{"formula": "diamond cubic Si", "sg": "No. 227", "case": "substitutional nitrogen impurity neighboring a substitutional bismuth impurity, 0 charge state, C_3v configuration", "xc": "HSE06 at r²SCAN's lattice", "mean N–Si distance over 3 neighbors of the defect N atom in a 64-site cell with one k-point [Å]": 1.842}
{"formula": "the reaction cyclo[C(CH2CH3)CH(O)CHCHCHCH]* + O* → cyclo[C(CH2CH2)CH(O)CHCHCHCH]* + OH* on Ru(10-11)", "xc": "harmonic transition-state theory on rev-vdW-DF2", "remark": "this method missed its lab check on barriers", "log10 of the forward rate constant in s⁻¹ at 200 °C, per site at unit coverages": -1.0, "log10 of the forward rate constant in s⁻¹ at 300 °C, per site at unit coverages": 1.2, "log10 of the forward rate constant in s⁻¹ at 400 °C, per site at unit coverages": 2.8, "log10 of the reverse rate coefficient in s⁻¹ per surface site at 300 °C, for unit coverages of the reacting species": 3.6}
{"formula": "amorphous InGaZnO4", "case": "O atom (bonded to 2 In, 1 Ga and 1 Zn; 3.66 Å from the defect) at interstitial H (charge -1; as H on metal; nearest metals Zn at 1.6 Å, In at 1.9 Å, Zn at 2.6 Å, Ga at 3.0 Å and In at 3.3 Å)", "xc": "HSE06 on r²SCAN geometries", "remark": "such values missed their lab check; a learned potential made the glass; usually not the lowest form at this charge; the sign means little, as η is near 1", "oxygen-17 quadrupolar coupling C_Q [MHz]": 2.52}
{"formula": "gaseous TaF4Cl⁺", "case": "doublet, cation of: chlorotetrafluorotantalum", "xc": "ωB97X-D3(BJ)", "largest fluorine–tantalum–fluorine bond angle [°]": 118}
{"formula": "gas-phase dissociative attachment (e + SiCl3(O2CH) → O2CH + SiCl3⁻)", "xc": "B2GP-PLYP-D3(BJ)//ωB97X-D3(BJ)", "remark": "not checked against measurements", "thermochemical threshold at 0 K [eV]": 2.30}
{"formula": "self-supporting (110)-cut sheet of orthorhombic HfO2 (polar space group Pmn2_1, No. 31) made up of 5 layers of cations", "case": "hkl relative to a 3.4 Å × 5.1 Å × 3.8 Å cell, unpassivated", "xc": "r²SCAN+rVV10", "remark": "not checked against measurements; the k-mesh can miss a band edge", "ionization energy averaged over both surfaces [eV]": 6.86, "electron affinity E_vac − E_C (avg. of both sides) [eV]": 2.82, "calculated band gap (counting any surface states) [eV]": 4.0}
{"formula": "gaseous Ge(SiH3)2", "case": "name: bis(silyl)germanium", "xc": "ωB97M-V//ωB97X-D3(BJ)", "vertical ionisation energy (VIE) [eV]": 8.55}
{"formula": "gas-phase dissociative ionization e⁻ + 4-CF3C6H4NH2 → C6H6N⁺ (SMILES Nc1cc[c]cc1) + CF3 + 2 e⁻", "case": "parent molecule: 4-(trifluoromethyl)aniline", "xc": "PBE0-D3(BJ)//ωB97X-D3(BJ)", "thermochemical threshold at 0 K [eV]": 12.19}